Computed values

At the DFT (r2SCAN) level, Cu-site Li in amorphous Cu50Zr50 (mean over sites) (remark: not checked against measurements; a learned potential made the glass; only 1 site gave a value; sites were chosen for an easy hop of the host's atom) shows a solute–vacancy binding energy for an adjacent Cu vacancy (positive = attraction) of 0.05 eV.
At the RPBE on r²SCAN geometries level, Cu-site In in amorphous Cu50Zr50 (mean over sites) (remark: not checked against measurements; a learned potential made the glass; only 1 site gave a value; sites were chosen for an easy hop of the host's atom) shows a solute–vacancy binding energy for an adjacent Cu vacancy (positive = attraction) of 0.55 eV.